| compound | case | theory | remark | log10 of the site-normalised net rate (s⁻¹) at 150 °C, parallel reactions not considered | log10 of the site-normalised net rate (s⁻¹) at 250 °C, parallel reactions not considered | log10 of the site-normalised net rate (s⁻¹) at 350 °C, parallel reactions not considered |
|---|---|---|---|---|---|---|
| methylated amorphous SiO2 (a model of SiOCH), with 2.8 Si-CH3 and 1.4 OH per nm² | reaction O-H* + Ru(acac)2(CO)2 → O-Ru(acac)(CO)2* + Hacac (Ru(acac)2(CO)2 = bis(acetylacetonato)dicarbonylruthenium) at a full inhibitor layer of bis(dimethylamino)dimethylsilane (bound by SiMe2(NMe2)2 + H* → SiC4H12N* + C2H7N; 0.7 per nm²), 1.45 nm² cell, gas at 10 Pa | transition-state theory on r2SCAN+rVV10 | not checked against measurements; from a constrained structure, not a true saddle; one patch of a glass that a learned potential made; the slab may have a lower form; with estimated vibrations | -15.1 | -11.7 | -9.5 |